DFT results

Within PBE+SOC, an ultrathin sheet of WMo3SSe7 (isotropic in-plane strain of +2%) (remark: doubtful) is found to have an ionisation energy of 5.40 eV.